First-principles data

formula & space group & system & measured & method & remark & result \\
\hline
Si$_{5}$C$_{3}$ & P$\bar{4}$3m & - & - & DFT (LDA) & - & K$_{0}$ 172 GPa \\
Al$_{2}$BP$_{3}$ & C222$_{1}$ & C2221-ordered & - & DFT-PBEsol & - & calculated E$_{gap}$ 0.9 eV \\
MoSTe & - & sheet, -1% biaxial strain in its plane & - & HSE06@PBE & doubtful & ionisation energy 4.6 eV \\
orthorhombic ZnGeN2 & Pna21 & +1.5% uniaxial strain along [010] & - & CHGNet 0.3.0 (machine-learned potential) & - & elastic strain energy 1.094 meV atom⁻¹; applied uniaxial stress (σ > 0 for tension) 2.015 GPa \\
Ga$_{2}$Fe$_{3}$C & P4$_{1}$32 & - & - & DFT-PBE & - & ΔE$_{f}$ 0.0 eV atom⁻¹ \\
carborundum & P3m1 & [0001] axis strained uniaxially by +2% & unstrained SiC (6H, P63mc): band gap = 2.9 eV (300 K, indirect) & GW (G0W0@PBE) & - & calculated E$_{gap}$ 2.5 eV \\
rutile (titanium(IV) oxide) & - & -3% (001) biaxial strain & - & DFT-PBEsol & - & perpendicular strain ε$_{⊥}$ along the (001) normal 2.268 % \\
Sc$_{2}$GeSb$_{2}$Se$_{7}$ & P$\bar{3}$m1 & -1.5% (0001) biaxial strain & - & DFT (LDA) & - & electron effective mass 0.69 m_0 \\
Hf$_{3}$SiO$_{8}$ & Immm & - & - & LAK & - & calculated E$_{gap}$ 3.4 eV \\
AlGaAu & R$\bar{3}$m & - & - & RPBE & doubtful: it includes the strain energy of another functional's geometry & ΔE$_{f}$ -0.2 eV atom⁻¹ \\
rhombohedral In2GaAlO6 & R3 & - & - & MACE-MPA-0 (machine-learned potential) & without LO-TO splitting & top zone-centre optical mode 631 cm-1 \\
In$_{2}$NAs & Cm & - & - & DFT-PBEsol & - & density of states within about 0.4 eV of the Fermi energy 0.123 states/eV per atom \\